Calculated properties

Q: What does LDA give for intermetallic CrAl (P4/nmm, No. 129)?
A: The average DOS within approximately ±0.4 eV of the Fermi level is 0.595 states/eV per atom.

Task: estimate the r2SCAN+D3(BJ) result for cesium indium sulfide (CsIn5S8) (C2/m, No. 12).
Answer: computed largest E_g near the Fermi energy 1.967 eV and computed gap between the highest occupied and lowest unoccupied levels 1.967 eV

Task: estimate the GGA-PBEsol result for a neutral vacant Ir site (next to 2 Fe, 8 Ir and 2 Pt) in intermetallic FeIr6Pt (P4/mmm, No. 123) (32 atoms/cell) (remark: doubtful).
Answer: total spin magnetic moment of the cell 7.537 μ_B

Q: What does r²SCAN give for a neutral vacant Sr site in intermetallic Sr2PdNi3Sn4 (P-4m2, No. 115) (vs. pure elements, 30 atoms/cell)?
A: The E_f is 3.53 eV.